DFT results

formula	space group	case	method	remark	vacuum work function [eV]
Pb2AlTi5	I4/mcm	(101)-oriented surface, film 11.6 angstroms in thickness	WC	-	3.56
CuPt4	I4/m	(101)-oriented surface, film 9.8 angstroms in thickness	r2SCAN+rVV10	-	5.22
In3PdSc4	-	slab model of the (110) surface, with a thickness of about 9 Å, orientation given in the ordered crystal's own axes	DFT-HSE06	-	3.79
Sc4Zr5	I4/mmm	(110) surface, 6.7 Å film	DFT-HSE06	-	3.12
CoIr8	I4/mmm	(110)-oriented surface, film 11.4 angstroms in thickness	DFT (LDA)	-	5.88
Tl3Ho	Pm-3m	(111)-oriented surface, film 10.8 angstroms in thickness	DFT-PBEsol	-	3.72
CsCl-type CdLu	-	(110)-oriented surface, film 7.7 angstroms in thickness	DFT-HSE06	-	3.93
Mo3VNb	Cmcm	(001)-oriented surface, film 4.4 angstroms in thickness	BEEF-vdW	-	4.61
2H-niobium(IV) telluride	-	free-standing 2D crystal, 3-layer stack	rVV10	-	5.26
SnCu2Au2Sb	I4mm	(100)-oriented surface, film 8.3 angstroms in thickness	r2SCAN+D3(BJ)-ATM+SOC	-	4.57
MoV2Nb8	C2/m	(100)-oriented surface, film 22.6 angstroms in thickness	DFT-r2SCAN	-	4.00
VNb2C2	C2/m	(001)-oriented surface, film 16.5 angstroms in thickness	DFT-r2SCAN	-	3.21
BiMnO4	-	slab model of the (110) surface, around 8 Å in thickness, indices relative to the ordered structure's axes, outermost O exchanged for S	DFT (LDA)	-	5.29
MnSbTe	P3m1	free-standing 2D crystal, 2-layer stack	r2SCAN+rVV10	doubtful	5.02
CuAg2Co2	-	slab model of the (001) surface, around 11 Å in thickness, indices relative to the ordered structure's axes, outermost Ag exchanged for Ni	DFT-HSE06	-	4.06
Ni2Co5Fe	I4/mmm	(100)-oriented surface, film 6.9 angstroms in thickness	r2SCAN+rVV10	-	4.54
RhIrGe4	I4_1/amd	(100)-oriented surface, film 8.3 angstroms in thickness	DFT-HSE06	-	4.68
PdPtTe3S	-	point defect Cu_Pt in a sheet, substituted fraction x = 1/4	DFT-HSE06	doubtful	4.77
Ti3Ni5	P4/mmm	(110) surface, 6.5 Å film	r2SCAN+rVV10	-	4.40
mercuric selenide (HgSe)	Pmmn	(001)-oriented surface, film 19.2 angstroms in thickness	GAM	-	4.50
Pt3V	P6_3/mmc	(0001)-oriented surface, film 4.5 angstroms in thickness	AM05	-	5.47
Sc4IrNi2	R-3m	(0001) surface, 21.5 Å film	DFT-HSE06	-	2.75
TiVFeCo	F-43m	(110) surface, 8.2 Å film	DFT-r2SCAN	doubtful	4.27
NiTbMg	Cmcm	(001)-oriented surface, film 5.9 angstroms in thickness	DFT-PBEsol	-	3.41
Al7Ag2	P-31m	(11-20)-oriented surface, film 7.6 angstroms in thickness	DFT-r2SCAN	-	4.22
PbSr2	Pnma	(001)-oriented surface, film 20.2 angstroms in thickness	r2SCAN+SOC	-	2.55
Bi4AuPd	P2_1/c	(010)-oriented surface, film 10.2 angstroms in thickness	vdW-DF2	-	4.37
InAuNiSn	C2/m	(010) surface, 10.3 Å film	DFT-r2SCAN	-	4.56
Al4CuPt	C2/m	(100)-oriented surface, film 13.4 angstroms in thickness	HSEsol	-	4.31
V2Ti3N4	C2/m	(001)-oriented surface, film 6.2 angstroms in thickness	DFT-HSE06	-	3.90
Au6In2Sn	C2/m	(100) surface, 8.7 Å film	DFT-PBEsol	-	4.52
NbTaTi	I4mm	(100)-oriented surface, film 8.2 angstroms in thickness	MGGAC	-	3.58